PET-OMat-S (machine-learned potential) predicts that Li3Cu3PAs (P3m1) (+2% uniaxial deformation along [1-100]) has a cell volume per atom of 14 Å^3/atom. GW (G₀W₀@LDA) gives ordered Mg0.5Zn0.5O (P3m1) (ε_biax = +2% in the (0001) plane) a theoretical VBM–CBM gap of 3.7 eV. When Mg0.5Zn0.5O (alloy) is measured, the band gap is 4.5 eV (film). DFT (PBE) gives BaPbSn2O6 (Pmm2) (ε_biax = +1% in the (100) plane) a CBM effective mass of 0.21 mₑ. DFT (PBEsol) predicts that Ba2In2MnO6 (I4/mmm) has a cell volume per atom of 15 Å^3/atom. SevenNet-0 (machine-learned potential) gives Ba2ZrRuO6 (Fm-3m) (ε_biax = -1% in the (001) plane) a strain energy of 2.534 meV atom⁻¹ and an average in-plane stress (tensile positive) of -2.893 GPa. Tersoff (force field) predicts that ordered Si0.5Ge0.5 (Pm) (-1.6% uniaxial deformation along [010]) has a cell volume per atom of 21 Å^3/atom. PBE0@PBE gives AsSI (Pnma) (-1% biaxial strain in the (001) plane) a theoretical VBM–CBM gap of 2.7 eV. DFT (PBE) gives Ti2NbVSe8 (Pmmm) (remark: doubtful: it includes the strain energy of another functional's geometry) an E_f of -0.8 eV atom⁻¹. DFT (PBEsol) predicts that AgCuMn2Sb2 (P-4m2) has a volumetric mass density of 8.255 g/cm³, an average nearest-neighbor distance of 2.699 Å, an a of 3.950 Å, a unit-cell edge length c of 6.767 Å and a mean radius of the first coordination shell around the antimony site of 2.652 Å. DFT (PBE) predicts that an atomically thin sheet of molybdenum ditelluride (MoTe2) has an electron affinity (EA) of 3.8 eV. DFT (PBE) gives Sc5InN6 (P2/m) (-1% uniaxial deformation along [010]) (remark: without LO-TO splitting) a highest optical phonon frequency at Γ of 627 1/cm. DFT (PBE) gives a sheet of Hf3ZrSe8 (+1.5% uniaxial strain along a shortest lattice vector) a theoretical lowest direct band-gap energy E_dir of 0.584 eV.